Computed values

NbO2(ClO2) [P21]
functional: r2SCAN+rVV10
magnetic moment: 0.00 μ_B/atom

Li2MoO3(OH)2 [Cc]
functional: r2SCAN+rVV10
magnetic moment: 0.00 μ_B/atom

CsHBr2 [C2/m]
functional: r²SCAN
magnetic moment: 0.00 μ_B/atom

Na7Pd4As [P4/mmm]
functional: r²SCAN
magnetic moment: 0.00 μ_B/atom

Na5AlS4 [P-42m]
functional: HSE
magnetic moment: 0.00 μ_B/atom

triclinic NbS3
functional: r2SCAN+D4
magnetic moment: 0.00 μ_B/atom

KP2N3F2 [Pmn21]
functional: r²SCAN
magnetic moment: 0.00 μ_B/atom

Pd3InH [Pm-3m]
functional: r²SCAN
magnetic moment: 0.00 μ_B/atom

Na2LiP [F-43m]
functional: r²SCAN
magnetic moment: 0.00 μ_B/atom

LiGaCl4 [P21/c]
functional: r2SCAN+D4
magnetic moment: 0.00 μ_B/atom

ScRhH3 [Pnma]
functional: r²SCAN
magnetic moment: 0.00 μ_B/atom

HfTaC2 [P4/mmm]
functional: r²SCAN
magnetic moment: 0.00 μ_B/atom

CrSeI [P42/mmc]
functional: r2SCAN+rVV10
magnetic moment: 1.00 μ_B/atom

Ba3Ti3O6(BO3)2 [P31m]
functional: r²SCAN
magnetic moment: 0.00 μ_B/atom

calcite-type AlBO3 [R-3c]
functional: HSE
magnetic moment: 0.00 μ_B/atom

K3MoO3F3 [R3]
functional: r²SCAN
magnetic moment: 0.00 μ_B/atom

LiMgZnAl [F-43m]
functional: GGA-PBEsol
magnetic moment: 0.00 μ_B/atom

MgNbN2 [P63/mmc]
functional: r²SCAN
magnetic moment: 0.00 μ_B/atom

ferruccite (NaBF4) [Cmcm]
functional: GGA-PBEsol
magnetic moment: 0.00 μ_B/atom

BaAg2As4 [I4/mmm]
functional: r2SCAN+rVV10
magnetic moment: 0.00 μ_B/atom

Au3TlBi2 [P-6m2]
functional: r²SCAN
magnetic moment: 0.00 μ_B/atom

RaAl6Ge2 [I4/mmm]
functional: r²SCAN
magnetic moment: 0.00 μ_B/atom

HoGa3(BO3)4 [R32]
functional: r²SCAN
remark: 4f moments left out
magnetic moment: 0.00 μ_B/atom

(NO2)PF6 [R-3]
functional: optB86b-vdW
magnetic moment: 0.00 μ_B/atom

cubic Nb3Sn
functional: GGA-PBEsol
magnetic moment: 0.00 μ_B/atom

3R-ZrCl2 [R3m]
functional: vdW-DF3-opt2
magnetic moment: 0.00 μ_B/atom

Tl3CuI4 [I-43m]
functional: r2SCAN+rVV10
magnetic moment: 0.00 μ_B/atom

La2CoBe3 [Pmm2]
functional: r2SCAN+rVV10
remark: the magnetic order is undecided
magnetic moment: 0.00 μ_B/atom

NbBr2F2 [Immm]
functional: r2SCAN+rVV10
magnetic moment: 0.00 μ_B/atom

pyrite-type NiAs2 [Pa-3]
functional: r²SCAN
magnetic moment: 0.00 μ_B/atom

Ca2CuSi3 [Imm2]
functional: r²SCAN
magnetic moment: 0.00 μ_B/atom

Li4PdHg2Cd [R3m]
functional: r²SCAN
magnetic moment: 0.00 μ_B/atom